With r²SCAN, we obtain for NaGa3(N3)N3 (space group Pmn2_1, No. 31) a computed band gap of 2.5 eV. With r²SCAN, we obtain for BaPbTi2O6 (space group Amm2, No. 38) a ρ_calc of 6.95 g/cm^3, an energy relative to the most stable decomposition products of 7 meV atom⁻¹ and an energy of cohesion of 6.10 eV/atom. Calculations on MgNbB4 (space group P6/mmm, No. 191) with r²SCAN yield a shear modulus μ of 180 GPa and an elastic modulus (E) of 417 GPa. With strained cells' stresses (r2SCAN+rVV10), we obtain for NaAlBiSb3 (space group Pnma, No. 62) (temperature: 600, bands: hse06, carriers: electrons, doping: 19) a P-wave modulus M as provided to AMSET of 46 GPa. Calculations on BiSb (space group Imm2, No. 44) with r2SCAN+rVV10 yield a heat of formation of 0.0 eV/atom. Calculations on stibioclaudetite (SbAsO3) with r2SCAN+rVV10 yield a magnetic moment per atom of 0.0 μB per atom. With r²SCAN, we obtain for tetragonal LaVO4 (space group I41/amd) (temperature: 300) a phonon thermal conductivity κ_ph in the direction where it is highest, from the Boltzmann equation with r2SCAN at 300 K of 10.08 W/m-K, a r2SCAN-BTE orientationally averaged lattice thermal conductivity at 300 K in the isotopically pure limit of 8.10 W/m-K, a four-phonon contribution to the total scattering rate of heat-carrying phonons at 300 K (BTE, r2SCAN) of 7.6 %, a phonon MFP at 50% of cumulative κ_L at 300 K from the Boltzmann transport equation with r2SCAN of 37.5 nm, a lattice thermal conductivity along the a axis at 300 K from the Boltzmann transport equation with r2SCAN of 7.10 W/m-K and a phonon thermal conductivity along b at 300 K from r²SCAN Boltzmann transport calculations of 7.10 W/m-K. Calculations on Dy2MoO6 (space group C2/c, No. 15) with r2SCAN+U (remark: 4f levels left out) yield a computed band gap of 2.4 eV. Calculations on Rb2NaIn3Te6 (space group Ibam) with Meep, on r2SCAN+rVV10 with the gap of HSE06 yield a wire grid polarizer contrast ratio at 248 nm of 60.6 dB and a wire-grid polarizer transmittance at 248 nm of 41 %. Calculations on Hg3TaW2S6 (space group Pmc2_1, No. 26) with r2SCAN+rVV10 yield a ρ_calc of 9.03 g/cm^3, an energy relative to the most stable decomposition products of -10 meV atom⁻¹, an energy of cohesion of 4.59 eV/atom and an electronic DOS g(E_F) of 0.17 per eV per atom. Calculations on NaZnAlS3 (space group Pmn21) with r²SCAN yield a hydrostatic piezoelectric coefficient d_h of 1.7 pC/N, a lowest eigenvalue of the piezoelectric strain tensor d_3jk (field along polar axis 3) of -4.7 pC/N, a highest piezoelectric charge constant in shear of 11.9 pC/N, a highest piezoelectric coupling k² for thickness-shear vibration of 4.9 % and a clamped-film sensing figure of merit of 5.7 GV/m. Calculations on the (010) surface plane of ScNi2B2C (space group Cmcm, No. 63) (non-spin-polarized) with r²SCAN yield a surface energy per unit area of 1.8 J m-2.